First-principles data

Cs3O4Rb5 (R3m) | r2SCAN (remark: doubtful: it includes the strain energy of another functional's geometry) | formation energy: -1.08 eV atom⁻¹
SSe3Ti2, 2D sheet | SevenNet-0 (machine-learned potential) | formation energy: -1.18 eV atom⁻¹
N3Sc2Y (P-3m1) | PET-MAD-S 1.6+D3(BJ) (machine-learned potential) | formation energy: -2.18 eV atom⁻¹
defect chalcopyrite CdIn2Te4 | WC | formation energy: -0.32 eV atom⁻¹
tetragonal LiO2Y (I4_1/amd) | MACE-MPA-0+D3(BJ) (machine-learned potential) | formation energy: -3.12 eV atom⁻¹
AlN7Sc6 (C2/m) | SevenNet-0 (machine-learned potential) | formation energy: -1.82 eV atom⁻¹
SnPtS4 (P-3m1) | LDA | formation energy: -0.64 eV atom⁻¹
MoN2Zr (P-3m1) | LDA | formation energy: -1.31 eV atom⁻¹
Ge2W (P6_222) | SevenNet-0 (machine-learned potential) | formation energy: 0.01 eV atom⁻¹
BNi6Si2 (P-62m) | SevenNet-0 (machine-learned potential) | formation energy: -0.49 eV atom⁻¹
PtIrSi (F-43m) | LAK (remark: doubtful: it includes the strain energy of another functional's geometry) | formation energy: -0.75 eV atom⁻¹
CoNi2O6W (R3) | PBE | formation energy: -1.20 eV atom⁻¹